compound	space group	functional	remark	c11 [GPa]	c12 [GPa]	c13 [GPa]	c33 [GPa]	c44 [GPa]
La2InSn	P4/mmm	PET-MAD-S 1.6 (machine-learned potential)	-	61.53	69.84	32.26	55.85	19.85
Al2Cu2IrPtTi2	No. 115	SevenNet-0 (machine-learned potential)	doubtful: it relaxed to a cell whose proportions differ from the given one's by over 8%	203.7	134.2	165.7	193.2	38.21
Ag4InSn	No. 123	PET-OMat-S (machine-learned potential)	-	68.07	71.05	58.08	119.8	27.42
LaAuZnGa2	I-4m2	MACE-MPA-0 (machine-learned potential)	-	131.4	35.55	67.34	105.8	-44.10